Calculated properties

1. B_Si–H complex near the interface between SiO2 and the polar faces of 4H-SiC, 3.7 Å inside 4H-SiC from interface 1, SiO2/4H-SiC on the (0001) Si face: HSE06 (remark: one site in one model; this method missed its lab check) isotropic B-11 hyperfine coupling constant of the atom with the largest spin density, charge state -1 37.4 MHz
2. N vacancy with added H near the interface of h-BN on monolayer WSe2, 1.9 Å into the h-BN from interface 1: HSE06+D3(BJ) (remark: one site in one model; its depth differs with its charge; this method missed its lab check) isotropic B-11 hyperfine coupling constant of the atom with the largest spin density, charge state +1 138.9 MHz
3. substitutional B on a threefold-coordinated Ge site with three Ge neighbors near the Al2O3/Ge(001) interface, 0.5 Å deep in Ge, interface 2, bottom Ge(001)/Al2O3 interface: HSE06 (remark: one site in one model; this method missed its lab check) isotropic B-11 hyperfine coupling constant of the atom with the largest spin density, charge state -1 69.0 MHz